Calculated properties

compound  system  functional  remark  ionisation energy [eV]
titanium trisulfide  neutral antisite S on the Ti sublattice in a sheet, 32-atom cell  WC  doubtful  5.1